At the LAK on r²SCAN geometries level, an O atom (bonded to 1 In and 2 Ga; 3.02 Å from the defect) at interstitial H (charge +1; as a hydroxyl; nearest metals Zn at 2.6 Å, Ga at 2.7 Å, In at 2.7 Å, Zn at 2.7 Å and Zn at 2.8 Å) in amorphous InGaZnO4 (cooled at 270 K/ps) (remark: such values missed their lab check; a learned potential made the glass) shows an electric quadrupole coupling constant C_Q of the O-17 nucleus of 4.04 MHz. At the ωB97X-D3(BJ) level, gaseous ReO3(OH)⁺ (doublet, cation of: hydroxotrioxorhenium) shows a highest Hirshfeld spin population of any monatomic O ligand on the central Re atom of 0.87 and a Hirshfeld fragment spin population ρ_spin of the hydroxo ligand of -0.02. At the DFT (PBEsol) level, Pt_3 cluster on the clean m-HfO₂(1̄11) surface (lowest-lying isomer found, unreacted with the support) (remark: the same calculation in r2SCAN+rVV10 missed its lab check) shows a per-atom energy with the bulk metal as zero of 1.92 eV. At the r²SCAN+rVV10 level, the reaction Sc* + 3 F* + 3 SiBr4(g) → Sc vacancy + ScBr3(g) + 3 SiFBr3(g) at a top Sc atom (originally bonded to 5 F) on five-coordinate site of ScF₃(100) (periodic surface cell, 1.62 nm² in area) (remark: this method missed its lab check on which materials etch; the vacancy's form may be peculiar to r2SCAN+rVV10) shows an overall reaction energy per removed atom of 4.06 eV. At the CCSD(T) with measured sublimation enthalpies and rev-vdW-DF2's formation energy of the solid level, the reaction Ru(Me-amd)2(CO)2(g) + 6 Al(CH3CH(CH2)CH3)3(g) → RuAl6(s) + 6 CH3CH(CH3)CH3(g) + 25/2 CH3C(CH2)CH3(g) + 2 CH3CHNCH3(g) + 2 CO(g) + 2 NH3(g) (Me-amd: N,N'-dimethylacetamidinate) shows a ΔH_r at 298 K of 1.73 eV. At the rev-vdW-DF2//r²SCAN+rVV10 level, the etch step (*O)2Si(OH)2 + H2O(g) + NH3(g) → (*O)Si(OH)3 + *OH + NH3(g) (H2O breaking the Si-O back bond, with NH3 as the proton's relay; once the site has reacted with 1 H2O) on α-cristobalite SiO2(101) with 4.9 single silanols per nm² (1.63 nm² cell) (remark: not checked against measurements) shows a co-adsorption energy of the two reactant molecules (negative if bound) of -1.31 eV, a reaction energy from separated reactants to separated products of -0.08 eV, a reaction energy from separated reactants to separated products at the most favorable site found of -0.31 eV and a reaction energy from separated reactants to adsorbed products of -0.84 eV. At the DFT (r2SCAN) level, a Hg-on-Al substitution (Hg_Al) in w-aluminum nitride (spin-polarized, total moment 2 μB at charge state +1 and 1 μB at charge state 0) (remark: such values missed their lab check) shows a relaxation energy in charge state +1, from the equilibrium geometry of charge state 0 of 0.41 eV, a Huang–Rhys factor for lattice relaxation after the charge-state change 0 → +1, evaluated in charge state +1 of 10, a 1D effective phonon energy ħΩ, charge +1, +1/0 CCD of 25 meV, a relaxation energy in charge state 0, from the equilibrium geometry of charge state +1 of 0.46 eV, a Huang–Rhys factor for lattice relaxation after the charge-state change +1 → 0, evaluated in charge state 0 of 11 and a 1D effective phonon energy ħΩ, charge 0, +1/0 CCD of 29 meV. According to HSE06 on r²SCAN geometries, C in Fd-3m (in compression along [111], other stresses relaxed) (remark: not checked against measurements) has a compressive σ_ideal (est. at r2SCAN ε_peak) of 559.0 GPa.